{"formula": "CuAl5", "case": "(110)-cut slab, t_film ≈ 9 Å, surface ∥ parent {111}_cubic, outermost Al → In", "xc": "HSEsol", "calculated band gap [eV]": 0.0}